Calculated properties

PBEsol predicts that the band of the rock of CH3 bonded to O (mixed with the bend of NH bonded to two Si; 7 modes per cell) at the reacting site after the step N-H* + Hf(OMe)4 → N-Hf(OMe)3* + MeOH on β-Si3N4(0001) (NH2: 6.0 nm⁻², NH: 6.0 nm⁻²) (1.5 nm² supercell) (remark: such values missed their lab check in r2SCAN+rVV10; the product may have lower forms) has a harmonic band position averaged over modes with intensities as weights of 1136 cm⁻¹.
r²SCAN+rVV10 gives the band of the scissor of SiH2 bonded to C and Si (mixed with the antisymmetric deformation of SiH3 bonded to Si; one mode per cell) at the reacting site after the step Si2H6(g) → Si2H5* + H* (at the two atoms of one dimer (bare Si and bare C)) on adsorbate-free Si(001)-(2x1) (2.4 nm² supercell) (remark: the product may have lower forms) a vibrational frequency in the harmonic approximation of 903 cm⁻¹ and a harmonic frequency ω of the deuterated analog (D for H) of 645 cm⁻¹.
PBEsol gives the band of the antisymmetric N-H stretch of NH2 bonded to Hf and Si (one mode per cell) at the reacting site after the step N-H* + HfCl4 → N-HfCl3* + HCl on α-cristobalite SiO2(101) with 4.9 NH2 per nm² (1.6 nm² cell) (remark: such values missed their lab check in r2SCAN+rVV10; one of several forms of this termination; the product may have lower forms) a vibrational frequency in the harmonic approximation of 3390 cm⁻¹.
rev-vdW-DF2 gives the band of the antisymmetric Hf-Cl stretch of Cl bonded to Hf (one mode per cell) at the reacting site before the step O-H* + O-HfCl3* → (O)2HfCl2* + HCl (earlier: HfCl4 binds at O-H and loses Cl as HCl) on hydroxylated α-Al2O3(0001), with 15.3 bridging OH per nm² (1.4 nm² cell) (remark: such values missed their lab check in r2SCAN+rVV10; less sure, as it couples to atoms that were held) a vibrational frequency in the harmonic approximation of 299 cm⁻¹.
r²SCAN+rVV10 predicts that the band of the antisymmetric C-H stretch of CH3 bonded to Si (6 modes per cell) at the reacting site after the step SiMe3(NMe2) → SiMe3* + NMe2* on clean (-111) facet of m-HfO2 (1.3 nm² supercell) (remark: such values missed their lab check in r2SCAN+rVV10; the product may have lower forms) has a harmonic band position averaged over modes with intensities as weights of 3090 cm⁻¹, a Morse-corrected vibrational frequency of 2962 cm⁻¹ and a harmonic frequency ω of the deuterated analog (D for H) of 2285 cm⁻¹.